Simulation summary

gas-phase reaction GaMe2(NEt2) → GaMe(NEt2) + Me; ωB97M-V//PBE0-D3(BJ) (remark: not checked against measurements); bond dissociation enthalpy at 298 K: 323.7 kJ/mol; Gibbs energy of reaction at 298 K and 1 bar: 276 kJ/mol; Gibbs energy of reaction at 500 K and 1 bar: 242 kJ/mol; Gibbs energy of reaction at 700 K and 1 bar: 208 kJ/mol
the gas-phase reaction Rh(MeCp)(CO)2 → Rh(CO)2 + MeCp; ωB97M-V//PBE0-D3(BJ) (remark: not checked against measurements; unsure, as CCSD(T) disagrees); bond dissociation enthalpy at 298 K: 360.8 kJ/mol; Gibbs energy of reaction at 298 K and 1 bar: 298 kJ/mol; Gibbs energy of reaction at 500 K and 1 bar: 255 kJ/mol; Gibbs energy of reaction at 700 K and 1 bar: 211 kJ/mol
gas-phase reaction GeH3(SiMe3) → GeH3 + SiMe3; PBE0-D3(BJ); bond dissociation enthalpy at 298 K: 306.7 kJ/mol; reaction entropy at 298 K and 1 bar: 164 J/(mol K)
the gas-phase reaction Si(tBu)(OMe)3 → Si(OMe)3 + tBu; ωB97M(2)//PBE0-D3(BJ); bond dissociation enthalpy at 298 K: 371.0 kJ/mol
gas-phase reaction InCpCl2 → InCl2 + Cp; CCSD(T)//PBE0-D3(BJ) (remark: not checked against measurements); bond dissociation enthalpy at 298 K: 221.0 kJ/mol
gas-phase reaction Si(NCO)4 → Si(NCO)3 + NCO; CCSD(T)//PBE0-D3(BJ) (remark: not checked against measurements); bond dissociation enthalpy at 298 K: 517.1 kJ/mol
gas-phase reaction ScF → Sc + F; ωB97M(2)//PBE0-D3(BJ) (remark: not checked against measurements; a ground state's spin is unsure); bond dissociation enthalpy at 298 K: 588.7 kJ/mol
the gas-phase reaction RhCp(chd) → Rh(chd) + Cp, chd: 1,3-cyclohexadiene; CCSD(T)//PBE0-D3(BJ) (remark: not checked against measurements; a structure keeps a stray imaginary mode); bond dissociation enthalpy at 298 K: 474.1 kJ/mol
gas-phase reaction GaMe2(NMe2) → GaMe(NMe2) + Me; ωB97M(2)//PBE0-D3(BJ) (remark: not checked against measurements); bond dissociation enthalpy at 298 K: 326.0 kJ/mol
gas-phase reaction InF2Cl → InF2 + Cl; PBE0-D3(BJ) (remark: not checked against measurements); bond dissociation enthalpy at 298 K: 345.7 kJ/mol; reaction entropy at 298 K and 1 bar: 128 J/(mol K)
gas-phase reaction Ge(NEtMe)4 → Ge(NEtMe)3 + NEtMe; r²SCAN-D4//PBE0-D3(BJ) (remark: not checked against measurements); bond dissociation enthalpy at 298 K: 262.3 kJ/mol
gas-phase reaction MoCl5(NEt2) → MoCl5 + NEt2; PBE0-D3(BJ) (remark: not checked against measurements); bond dissociation enthalpy at 298 K: 125.3 kJ/mol; reaction entropy at 298 K and 1 bar: 197 J/(mol K)
gas-phase reaction BH2(NMe2) → BH2 + NMe2; CCSD(T)//PBE0-D3(BJ) (remark: not checked against measurements); bond dissociation enthalpy at 298 K: 553.9 kJ/mol
gas-phase reaction SnF4(CO) → SnF4 + CO; ωB97M-V//PBE0-D3(BJ) in PySCF (remark: not checked against measurements); bond dissociation enthalpy at 298 K: 22.6 kJ/mol
gas-phase reaction SiMe3(OMe) → SiMe2(OMe) + Me; CCSD(T)//PBE0-D3(BJ); bond dissociation enthalpy at 298 K: 388.4 kJ/mol
gas-phase reaction BH2Et → BH2 + Et; r²SCAN-D4//PBE0-D3(BJ) (remark: not checked against measurements); bond dissociation enthalpy at 298 K: 396.8 kJ/mol